First-principles data

Formula & Case & Method & Remark & Result \\
\hline
4H-silicon carbide & point defect Pt$_{\mathrm{Si}}$, 4H polytype, charge -2, spin 1, on the hexagonal site of Si, about C3v symmetry, nucleus: Si with 4 C at 1.82 to 1.91 Å, 3.1 Å from the atom with the most spin, mean of 3 alike & PBEsol on HSE06 geometries & the ground state is unsure; a mean over unlike nuclei or directions; the isotropic part lacks core polarization & isotropic part of the ²⁹Si hyperfine tensor 3.12 MHz; axial spin-dipolar term b of the ²⁹Si A-tensor (A∥ = a$_{iso}$ + 2b) -0.29 MHz \\
first transition state in the aqueous cleavage of the Si-O bond of Si(OH)-O at a corner of the cage Si4O6, whose other corners bear H (a cluster model of SiO2) by H3PO4 & 3 further explicit waters, etchant at 1 mol/L, associative path; at this point: Si-O forms & B3LYP-D4/C-PCM & - & Si(central)–O(leaving) bond length 1.668 angstrom; magnitude of the imaginary vibrational frequency 100 cm^-1; Si-O distance (forming bond) 2.339 angstrom; angle between the incoming and leaving groups at the reaction center 82 deg \\
acid hydrolysis of the Si–C bond in the low-k organosilicate cluster model Si(OH)$_3$-CH$_3$ by aqueous H$_3$O⁺ & 2 additional explicit water molecules, 1 M etchant, dissociative pathway & PBE0-D3(BJ)/SMD//B3LYP-D4 & this method missed its lab check; probably too high, as the hydronium must stay beside the bond & Gibbs free energy of the reactant complex relative to the separated reactants at 25 °C 18.6 kJ mol⁻¹; Gibbs energy of the first transition state relative to the separated reactants (Si-C breaks and H transfer, 25 °C) 156.8 kJ/mol; Gibbs energy of the first intermediate relative to the separated reactants (with the bond broken and nothing in its place, 25 °C) 123.6 kJ/mol; Gibbs free energy of the second intermediate (bond cleaved, nothing in its place) relative to the separated reactants at 25 °C 133.1 kJ mol⁻¹; free-energy change from the separated reactants to the third transition state at 25 °C (formation of the Si-O bond and transfer of 2 H) 148.0 kJ mol⁻¹; relative free energy of the product complex (PC) at 25 °C, with the sum of the isolated reactants set to zero -52.3 kJ mol⁻¹ \\
clean Si$_{0.5}$Ge$_{0.5}$(100) with the p(2×2) buckled-dimer reconstruction & one impact of a neutral 50 eV Ar atom, normally incident, offset 0.1 Å from the centre of the widest interatomic gap at the top, straight-line path 0.51 Å from one Ge 2.9 Å below the top and 1.52 Å from a second Ge 4.3 Å below the top, T$_s$ = 0 K, depth positive into the host from its highest atom, negative above & r2SCAN molecular dynamics & one trajectory, not a mean & increase in potential energy at t = 394.8 fs 14.87 eV \\